DFT results

| compound | system | functional | remark | result |
|---|---|---|---|---|
| non-crystalline In–Ga–Zn oxide with [In]:[Ga]:[Zn] = 3:1:2 | Zn atom (bonded to 4 O; 3.20 Å from the defect) at interstitial H (charge -1; as a hydroxyl; nearest metals Ga at 2.5 Å, In at 2.8 Å, Zn at 2.8 Å, Zn at 3.2 Å and Ga at 3.3 Å) | HSE06 on r2SCAN geometries | such values missed their lab check; a learned potential made the glass; it may ionize in a larger cell; metals trap two of the electrons, and in HSE06 such forms are almost never as stable as charge +1 | nuclear quadrupole coupling constant C_Q of ⁶⁷Zn 11.9 MHz |
| non-crystalline In–Ga–Zn oxide with [In]:[Ga]:[Zn] = 4:2:3 | Zn atom (bonded to 4 O; 3.19 Å from the defect) at interstitial H (charge -1; as a hydroxyl; nearest metals Zn at 2.3 Å, Zn at 2.5 Å, Zn at 2.7 Å, In at 2.7 Å and In at 2.8 Å) | r2SCAN meta-GGA | such values missed their lab check; a learned potential made the glass; it may ionize in a larger cell; metals trap two of the electrons, and in HSE06 such forms are almost never as stable as charge +1 | nuclear quadrupole coupling constant C_Q of ⁶⁷Zn 21.9 MHz; η (EFG) 0.53 |
| amorphous InGaZnO4 | Zn atom (bonded to 5 O; 2.23 Å from the defect) at interstitial H (charge +1; as a hydroxyl; nearest metals Zn at 2.2 Å, Ga at 2.4 Å, In at 2.7 Å, Ga at 2.8 Å and In at 2.9 Å) | LAK on r2SCAN geometries | such values missed their lab check; a learned potential made the glass | nuclear quadrupole coupling constant C_Q of ⁶⁷Zn -18.6 MHz |
| non-crystalline In–Ga–Zn oxide with [In]:[Ga]:[Zn] = 1:3:6 | Zn atom (bonded to 4 O; 3.90 Å from the defect) at an O vacancy (charge 0; the missing O was bonded to 1 Ga and 3 Zn; nearest metals Zn at 2.1 Å, Zn at 2.1 Å, Zn at 2.5 Å, Ga at 2.6 Å and Ga at 3.1 Å) | HSE06 on r2SCAN geometries | such values missed their lab check; a learned potential made the glass; the sign means little, as η is near 1 | nuclear quadrupole coupling constant C_Q of ⁶⁷Zn -16.6 MHz |